First-principles data

Na2Ti3O7 (P2_1/m), gap: own, wavelength: 546, thickness: 500 by r²SCAN with independent particles and r²SCANh's gap, at 546 nm => index of refraction at λ = 546 nm (if hν is below the direct bandgap) 2.12, refractive-index anisotropy Δn at 546 nm (when below the direct energy gap) 0.076